CsPdHCl6 [P-1] by r2SCAN+rVV10 → ΔE(VB1–VB2) 0.04 eV
Hf2NiP [P21/m] by DFT (r2SCAN) → reflectance (λ = 450 nm) 40 %, reflectance (λ = 550 nm) 42 %, reflectance (λ = 633 nm) 46 %, reflectance (λ = 650 nm) 47 %
C₁₁H₈CdClN₃S [P1̄, no. 2] by r2SCAN+rVV10 → effective mass of electrons 8.00 mₑ
In5 Rh1 Yb1 [P4/mmm, no. 123] by DFT (r2SCAN) → small-sphere absorption in water over the 400–700 nm range 14 μm²/μm³, small-sphere absorption in water over the 700–1350 nm range 4.3 μm²/μm³